Calculated properties

rutile GeO2 [P42/mnm], Ir substituting for Ge, 1 in 8
functional: mBEEF
net spin magnetisation per cell: 1 Bohr magnetons
highest spin magnetic moment among all atomic sites: 0.662 Bohr magnetons